the AbbA AbbA stacking of a parallel GaS bilayer (compressive normal stress of 1 GPa across the layers, letters run bottom to top, capital letters denote anions) was studied in HSE06-D3(BJ) on r²SCAN+rVV10 geometries (remark: not checked against measurements; sensitive to the layer spacing, which this method didn't relax), where its energy or enthalpy relative to AbbA BccB stacking equals 130.18 meV per unit cell.